{"formula": "(311) cubic trinickel silicide surface", "sg": "Pm-3m", "case": "4.2 Å film", "xc": "r²SCAN", "nearest-neighbor distance averaged over all atoms [angstrom]": 2.239, "extent of the slab's atomic coordinates along the surface normal [angstrom]": 3.181, "shortest nearest-neighbor distance [angstrom]": 2.221}
{"formula": "(11-20) trigonal Sn2PbS3 surface", "sg": "P-3m1", "case": "8.2 Å film", "xc": "PBEsol", "nearest-neighbor distance averaged over all atoms [angstrom]": 2.642, "extent of the slab's atomic coordinates along the surface normal [angstrom]": 6.474, "shortest nearest-neighbor distance [angstrom]": 2.614}
{"formula": "(110) cubic ZnAuLaCa surface", "sg": "F-43m", "case": "7.7 Å film", "xc": "r²SCAN", "nearest-neighbor distance averaged over all atoms [angstrom]": 3.086, "extent of the slab's atomic coordinates along the surface normal [angstrom]": 5.343, "shortest nearest-neighbor distance [angstrom]": 2.936}
{"formula": "(11-20) hexagonal Al3Rh surface", "sg": "P63/mmc", "case": "10.6 Å film", "xc": "r²SCAN", "nearest-neighbor distance averaged over all atoms [angstrom]": 2.481, "extent of the slab's atomic coordinates along the surface normal [angstrom]": 8.769, "shortest nearest-neighbor distance [angstrom]": 2.362}
{"formula": "(110) orthorhombic sodium peroxide surface", "sg": "Cmce", "case": "6.4 Å film", "xc": "HSE06", "nearest-neighbor distance averaged over all atoms [angstrom]": 1.880, "extent of the slab's atomic coordinates along the surface normal [angstrom]": 5.063, "shortest nearest-neighbor distance [angstrom]": 1.495}
{"formula": "(010) monoclinic AlCu2Pt surface", "sg": "C2/m", "case": "8.3 Å film", "xc": "r²SCAN", "nearest-neighbor distance averaged over all atoms [angstrom]": 2.487, "extent of the slab's atomic coordinates along the surface normal [angstrom]": 6.876, "shortest nearest-neighbor distance [angstrom]": 2.434}
{"formula": "La5FeAg2", "sg": "Pbam", "case": "(010) surface, 6.1 Å film", "xc": "PBEsol", "nearest-neighbor distance averaged over all atoms [angstrom]": 2.790, "extent of the slab's atomic coordinates along the surface normal [angstrom]": 4.344, "shortest nearest-neighbor distance [angstrom]": 2.555}
{"formula": "RbGeO6I", "sg": "P312", "case": "(11-20) surface, 5.1 Å film", "xc": "HSE06", "nearest-neighbor distance averaged over all atoms [angstrom]": 1.868, "extent of the slab's atomic coordinates along the surface normal [angstrom]": 4.683, "shortest nearest-neighbor distance [angstrom]": 1.647}
{"formula": "CaMgGe", "sg": "Pnma", "case": "(100) surface, 7.4 Å film", "xc": "HSE06", "nearest-neighbor distance averaged over all atoms [angstrom]": 2.841, "extent of the slab's atomic coordinates along the surface normal [angstrom]": 6.679, "shortest nearest-neighbor distance [angstrom]": 2.709}
{"formula": "Nb5V", "sg": "C2/m", "case": "(100) surface, 19.4 Å film", "xc": "r²SCAN", "nearest-neighbor distance averaged over all atoms [angstrom]": 2.739, "extent of the slab's atomic coordinates along the surface normal [angstrom]": 17.58, "shortest nearest-neighbor distance [angstrom]": 2.620}
{"formula": "GaCoSc2", "case": "slab cut parallel to the (110) plane, about 9 Å thick, with Cu for the outermost Ga", "xc": "PBEsol", "nearest-neighbor distance averaged over all atoms [angstrom]": 2.532, "distance between the outermost atomic planes [angstrom]": 6.950, "nearest-neighbor distance between a substituted site and the rest of the film [angstrom]": 2.602}
{"formula": "(101) tetragonal ZnCaBa4 surface", "sg": "P4/mmm", "case": "8.0 Å film", "xc": "r²SCAN", "nearest-neighbor distance averaged over all atoms [angstrom]": 3.546, "extent of the slab's atomic coordinates along the surface normal [angstrom]": 8.201, "shortest nearest-neighbor distance [angstrom]": 2.509}
{"formula": "Nb4Ru", "sg": "C2/m", "case": "(110) surface, 12.7 Å film", "xc": "r²SCAN", "nearest-neighbor distance averaged over all atoms [angstrom]": 2.644, "extent of the slab's atomic coordinates along the surface normal [angstrom]": 11.50, "shortest nearest-neighbor distance [angstrom]": 2.554}
{"formula": "(010) orthorhombic tellurium surface", "sg": "P212121", "case": "17.0 Å film", "xc": "PBEsol", "nearest-neighbor distance averaged over all atoms [angstrom]": 2.808, "extent of the slab's atomic coordinates along the surface normal [angstrom]": 15.32, "shortest nearest-neighbor distance [angstrom]": 2.751}
{"formula": "(11-20) hexagonal ScInO3 surface", "sg": "P63/mmc", "case": "5.1 Å film", "xc": "PBEsol", "nearest-neighbor distance averaged over all atoms [angstrom]": 2.000, "extent of the slab's atomic coordinates along the surface normal [angstrom]": 3.519, "shortest nearest-neighbor distance [angstrom]": 1.875}
{"formula": "(10-10) hexagonal Cd3SSe2 surface", "sg": "P63mc", "case": "3.7 Å film", "xc": "HSE06", "nearest-neighbor distance averaged over all atoms [angstrom]": 2.521, "extent of the slab's atomic coordinates along the surface normal [angstrom]": 2.161, "shortest nearest-neighbor distance [angstrom]": 2.457}
{"formula": "(11-20) rhombohedral Mo3Nb2 surface", "sg": "R-3m", "case": "9.0 Å film", "xc": "r²SCAN", "nearest-neighbor distance averaged over all atoms [angstrom]": 2.672, "extent of the slab's atomic coordinates along the surface normal [angstrom]": 6.735, "shortest nearest-neighbor distance [angstrom]": 2.623}
{"formula": "(110) tetragonal SnAuPd surface", "sg": "I4mm", "case": "7.5 Å film", "xc": "r²SCAN", "nearest-neighbor distance averaged over all atoms [angstrom]": 2.771, "extent of the slab's atomic coordinates along the surface normal [angstrom]": 5.219, "shortest nearest-neighbor distance [angstrom]": 2.726}
{"formula": "(0001) rhombohedral CuCo2Sc4 surface", "sg": "R-3m", "case": "21.1 Å film", "xc": "r²SCAN", "nearest-neighbor distance averaged over all atoms [angstrom]": 2.658, "extent of the slab's atomic coordinates along the surface normal [angstrom]": 19.67, "shortest nearest-neighbor distance [angstrom]": 2.629}
{"formula": "rhombohedral SnAsTe3", "sg": "R3m", "case": "2D sheet, 2 layers", "xc": "r2SCAN+rVV10", "nearest-neighbor distance averaged over all atoms [angstrom]": 2.904, "distance between the outermost atomic planes [angstrom]": 17.36, "average spacing between neighboring layers [angstrom]": 10.23}
{"formula": "(110) tetragonal YMg2Sr surface", "sg": "P4/mmm", "case": "13.9 Å film", "xc": "r²SCAN", "nearest-neighbor distance averaged over all atoms [angstrom]": 3.329, "extent of the slab's atomic coordinates along the surface normal [angstrom]": 11.89, "shortest nearest-neighbor distance [angstrom]": 3.171}
{"formula": "(101) tetragonal La2Ca4As3O2 surface", "sg": "I4/mmm", "case": "8.9 Å film", "xc": "r²SCAN", "nearest-neighbor distance averaged over all atoms [angstrom]": 2.530, "extent of the slab's atomic coordinates along the surface normal [angstrom]": 8.451, "shortest nearest-neighbor distance [angstrom]": 2.272}
{"formula": "TaWCr2", "sg": "Fm-3m", "case": "(110) surface, 4.3 Å film", "xc": "r²SCAN", "nearest-neighbor distance averaged over all atoms [angstrom]": 2.468, "extent of the slab's atomic coordinates along the surface normal [angstrom]": 2.318, "shortest nearest-neighbor distance [angstrom]": 2.443}
{"formula": "monoclinic ordered Sn0.5Ge0.5S0.5Se1.5", "sg": "Cm", "case": "2D sheet, 2 layers", "xc": "r2SCAN+D3(BJ)", "nearest-neighbor distance averaged over all atoms [angstrom]": 2.540, "distance between the outermost atomic planes [angstrom]": 9.363, "average spacing between neighboring layers [angstrom]": 6.136}